Simulation summary

ordered Si₀.₂₅Ge₀.₇₅O₂ (space group P2) by r²SCAN → average bond length from Ge to its 6 closest atoms 1.888 Å, average bond length from Si to its 6 closest atoms 1.800 Å
SnPbGeTe₃ (space group Cc) by GGA-PBEsol → average bond length from Ge to its 6 closest atoms 3.054 Å, average bond length from Pb to its 6 closest atoms 3.192 Å
WGeO4 (space group I41md) by GGA-PBEsol (remark: doubtful) → average bond length from Ge to its 6 closest atoms 1.990 Å
VGe3S8 (space group Immm) by r²SCAN (remark: not the ground state; doubtful) → average bond length from Ge to its 6 closest atoms 2.418 Å